[HSE06] rhombohedral NaAcS2 in R-3m: calculated direct band gap = 4.04 eV, calculated SOC-corrected band gap = 3.68 eV, ρ = 4.76 g/cm³, formation energy ΔE_cp relative to the most competing phases = 7 meV/atom